Calculated properties

crystal  space group  system  measured  method  result
NiPbF6  R-3  Bi substituting for Pb, 1 in 4  -  r²SCAN  lattice constant a 5.117 Å; lattice constant c 14.28 Å; mean distance from the doped site to its 6 nearest neighbours 2.219 Å; change in volume per atom 1.069 %
Ge6TeSe5  No. 8  -  -  GGA-PBEsol  lattice constant a 7.028 Å; lattice constant b 11.88 Å; lattice constant c 6.856 Å; density 5.882 g/cm³; mean distance to the nearest neighbour 2.672 Å; β of the conventional cell 109.0 °
AlInZr6  No. 200  Mo_Zr, site fraction 1/24  -  GGA-PBEsol  lattice constant a 5.503 Å; mean distance from the doped site to its 14 nearest neighbours 3.149 Å; change in volume per atom -1.273 %
Al3B3P4As2  No. 8  In_B (next to 1 As and 3 P), site fraction 1/6  -  HSE  lattice constant a 19.07 Å; lattice constant b 3.663 Å; lattice constant c 6.393 Å; mean distance from the doped site to its 4 nearest neighbours 2.489 Å; change in volume per atom 6.288 %
Zr2Hf4C5  No. 166  -  -  r²SCAN  lattice constant a 3.637 Å; lattice constant c 42.33 Å
wolframite-type gallium tantalate  -  Pt_Ga, with 12.5% platinum  -  HSE  lattice constant a 4.602 Å; lattice constant b 5.614 Å; lattice constant c 4.983 Å; mean distance from the doped site to its 6 nearest neighbours 2.075 Å; change in volume per atom 1.295 %
4Hb-TaSe2  P63/mmc  Lu substituting for Ta (site 2 of 2), 1 in 12  -  r2SCAN+D3(BJ)  lattice constant a 3.506 Å; lattice constant c 25.15 Å; mean distance from the doped site to its 6 nearest neighbours 2.738 Å; change in volume per atom 2.169 %
Co3MoSi5  No. 119  Ir_Co (next to 8 Si), site fraction 1/12  -  r²SCAN  lattice constant a 3.813 Å; lattice constant c 16.49 Å; mean distance from the doped site to its 8 nearest neighbours 2.441 Å; change in volume per atom 1.662 %
WK2Cl4Br2  No. 87  -  -  r²SCAN  lattice constant a 6.919 Å; lattice constant c 10.55 Å
iron monoaluminide  No. 221  Ir_Al, site fraction 1/16  -  GGA-PBEsol  lattice constant a 2.848 Å; mean distance from the doped site to its 8 nearest neighbours 2.471 Å; change in volume per atom 0.283 %
chalcopyrite cadmium silicon arsenide  -  -  a = 5.884, c = 10.882 Å (chalcopyrite, 298 K), density 5.12 g/cm³ (chalcopyrite, X-ray density, X-ray diffraction)  HSE  lattice constant a 8.365 Å; lattice constant b 8.364 Å; lattice constant c 10.95 Å; density 5.037 g/cm³; mean distance to the nearest neighbour 2.435 Å; mean distance from Cd to its 4 nearest neighbours 2.651 Å
GaCo2Fe  No. 123  -  -  GGA-PBEsol  lattice constant a 3.941 Å; lattice constant c 2.893 Å